First-principles data

Formula, Space group, System, Method, Remark, Result
KSi, "P-43n, No. 218", -, r²SCAN, -, mean on site force constant (K) 27 N/m; mean on site force constant (Si) 125 N/m
Er2O2Se, "P-3m1, No. 164", electron transport, HSE06, -, Seebeck coefficient at 900 K (doping 1e+18 per cm³) -653 μV/K; Seebeck coefficient at 900 K (doping 1e+19 per cm³) -455 μV/K; Seebeck coefficient at 900 K (doping 1e+20 per cm³) -262 μV/K; Seebeck coefficient at 900 K (doping 1e+21 per cm³) -101 μV/K
zinc blende InN, -, p-type conduction, HSE06 with spin–orbit coupling, -, highest power factor over relaxation time (300 K) 18 ×10¹⁰ W/(m K² s); highest power factor over relaxation time (600 K) 50 ×10¹⁰ W/(m K² s); highest power factor over relaxation time (900 K) 88 ×10¹⁰ W/(m K² s)
YSb3O9, "P21/m, No. 11", T/K = 600, r²SCAN, -, cubic forces at classical thermal displacements percent of harmonic 19; four phonon percent of heat carrying phonons scattering 6; tunnelling percent of conductivity 11
Ba2MgUO6, "Fm-3m, No. 225", p-type conduction, r2SCAN with spin–orbit coupling, "The holes are so heavy that they may hop rather than move in bands, which the calculation assumes", Seebeck coefficient at 300 K (doping 1e+18 per cm³) 823 μV/K; Seebeck coefficient at 300 K (doping 1e+19 per cm³) 625 μV/K; Seebeck coefficient at 300 K (doping 1e+20 per cm³) 426 μV/K; Seebeck coefficient at 300 K (doping 1e+21 per cm³) 224 μV/K
FrAuSiS3, C2/m, at 600 K, r2SCAN+rVV10, -, cubic forces at classical thermal displacements percent of harmonic 26; four phonon percent of heat carrying phonons scattering 26; tunnelling percent of conductivity 28
Ag2InAlTe4, "I-4, No. 82", -, r²SCAN, -, band edge's slope at 300 K (conduction edge at a fixed lattice) -0.18 meV/K; band edge's zero point shift (conduction edge at a fixed lattice) -16 meV; band edge's shift at 300 K (conduction edge at a fixed lattice) -61 meV
KH7C3O3, "C2/m, No. 12", -, r2SCAN and r2SCAN+rVV10, -, electronic permittivity 2.51; ionic permittivity 1.84; refractive index 1.58; birefringence 0.021; reflectance below the gap 0.051; electronic polarisability 9.53 Å³ per formula unit
LiTaF6, "R-3, No. 148", -, r²SCAN, -, mean on site force constant (Li) 47 N/m; mean on site force constant (Ta) 740 N/m; mean on site force constant (F) 159 N/m
YScO2(O2), "Cm, No. 8", -, r²SCAN, -, vibrational free energy (50 K) 68 meV/atom; vibrational free energy (100 K) 68 meV/atom; vibrational free energy (200 K) 61 meV/atom; vibrational free energy (298 K) 47 meV/atom; vibrational free energy (600 K) -32 meV/atom; vibrational free energy (1000 K) -192 meV/atom
Ag2MgSiSe3S, "Cm, No. 8", p-type conduction, HSE06 with spin–orbit coupling, -, Seebeck coefficient at 900 K (doping 1e+18 per cm³) 730 μV/K; Seebeck coefficient at 900 K (doping 1e+19 per cm³) 532 μV/K; Seebeck coefficient at 900 K (doping 1e+20 per cm³) 336 μV/K; Seebeck coefficient at 900 K (doping 1e+21 per cm³) 150 μV/K
Fe(SCN)2, "C2/m, No. 12", -, HSE06, -, electronic permittivity 4.02; refractive index 2.00; birefringence 0.649; reflectance below the gap 0.112; electronic polarisability 13.8 Å³ per formula unit